Calculated properties

r2SCAN+rVV10 in VASP run on EtSH adsorbed on bare amorphous InGaZnO4, intact molecule, surface coverage 0.86 nm^-2 (remark: not checked against measurements; one small patch, and a learned potential made the glass; at best metastable, as a reacted form is lower in r2SCAN+rVV10) finished: binding energy to the surface (negative if bound) = -1.19 eV